First-principles data

r²SCAN+U ΔSCF estimate, scaled to measurement run on frankdicksonite (BaF2) finished: estimated lowest Eu²⁺ 4f→5d absorption energy = 3.12 eV